DFT results

Q: What does r2SCAN+rVV10 give for a-Al0.69La0.31O1.5 (remark: a learned potential made the glass)?
A: The mean Born charge (Al) is 2.70 e, the mean Born charge (La) is 3.95 e and the mean Born charge (O) is -2.05 e.

Task: estimate the r2SCAN+rVV10 result for a-Ge0.31Sb0.14Se0.55 (remark: a learned potential made the glass).
Answer: mean Born charge (Ge) 2.26 e, mean Born charge (Sb) 2.58 e and mean Born charge (Se) -1.96 e

Task: estimate the r2SCAN+rVV10 result for amorphous Si80La15Zr5 oxynitride with 35% N (remark: a learned potential made the glass).
Answer: mean Born charge (La) 3.95 e, mean Born charge (N) -2.32 e, mean Born charge (O) -1.96 e, mean Born charge (Si) 3.24 e and mean Born charge (Zr) 4.52 e

Q: What does r2SCAN+rVV10 give for amorphous Si92O8 at 2.261 g/cm³ (remark: a learned potential made the glass)?
A: The mean Born charge (O) is -2.89 e and the mean Born charge (Si) is 0.25 e.

Q: What does r2SCAN+rVV10 give for amorphous Si50K29P21 oxide (remark: a learned potential made the glass)?
A: The mean Born charge (K) is 1.19 e, the mean Born charge (O) is -1.55 e, the mean Born charge (P) is 3.23 e and the mean Born charge (Si) is 3.13 e.

Task: estimate the r2SCAN+rVV10 result for a-Sn0.79Al0.07In0.07Zn0.07O1.86 (remark: a learned potential made the glass).
Answer: mean Born charge (Al) 2.93 e, mean Born charge (In) 3.38 e, mean Born charge (O) -2.06 e, mean Born charge (Sn) 4.09 e and mean Born charge (Zn) 2.31 e

Q: What does r2SCAN+rVV10 give for a-Si0.57Al0.43O1.785 (remark: a learned potential made the glass)?
A: The mean Born charge (Al) is 2.68 e, the mean Born charge (O) is -1.66 e and the mean Born charge (Si) is 3.19 e.

Q: What does r2SCAN+rVV10 give for a-Hf0.55La0.36Ta0.09O1.865 (remark: a learned potential made the glass)?
A: The mean Born charge (Hf) is 4.87 e, the mean Born charge (La) is 4.27 e, the mean Born charge (O) is -2.54 e and the mean Born charge (Ta) is 5.81 e.

Task: estimate the r2SCAN+rVV10 result for a-Al0.39Hf0.25Sr0.21Y0.15O1.52 (remark: a learned potential made the glass).
Answer: mean Born charge (Al) 2.71 e, mean Born charge (Hf) 4.45 e, mean Born charge (O) -2.14 e, mean Born charge (Sr) 2.52 e and mean Born charge (Y) 3.65 e

Task: estimate the r2SCAN+rVV10 result for a-Zr0.84Al0.16O1.92 (remark: a learned potential made the glass).
Answer: mean Born charge (Al) 3.01 e, mean Born charge (O) -2.46 e and mean Born charge (Zr) 5.07 e

Task: estimate the r2SCAN+rVV10 result for a-Ga0.23Ge0.1Se0.54S0.13 (remark: a learned potential made the glass).
Answer: mean Born charge (Ga) 2.41 e, mean Born charge (Ge) 2.55 e, mean Born charge (S) -1.61 e and mean Born charge (Se) -1.10 e

Q: What does r2SCAN+rVV10 give for a-SiBOxNy (Si:B = 78:22, O:N = 64:36) (remark: a learned potential made the glass)?
A: The mean Born charge (B) is 2.06 e, the mean Born charge (N) is -2.04 e, the mean Born charge (O) is -1.75 e and the mean Born charge (Si) is 3.23 e.

Q: What does r2SCAN+rVV10 give for SnO2–In2O3–Al2O3 glass (65.8 mol% SnO2, 20.8 mol% In2O3, 13.4 mol% Al2O3) (remark: a learned potential made the glass)?
A: The mean Born charge (Al) is 2.91 e, the mean Born charge (In) is 3.33 e, the mean Born charge (O) is -2.06 e and the mean Born charge (Sn) is 4.02 e.

Q: What does r2SCAN+rVV10 give for amorphous Zr58Ta36Ti6 oxide (remark: a learned potential made the glass)?
A: The mean Born charge (O) is -2.55 e, the mean Born charge (Ta) is 5.99 e, the mean Born charge (Ti) is 4.91 e and the mean Born charge (Zr) is 5.33 e.

Task: estimate the r2SCAN+rVV10 result for a-Si-H (46 at.% H, balance Si, 1.704 g/cm3) (remark: a learned potential made the glass).
Answer: mean Born charge (H) -0.52 e and mean Born charge (Si) 0.45 e

Task: estimate the r2SCAN+rVV10 result for a-Ge0.35As0.28Se0.37 (remark: a learned potential made the glass).
Answer: mean Born charge (As) -0.07 e, mean Born charge (Ge) 1.91 e and mean Born charge (Se) -1.87 e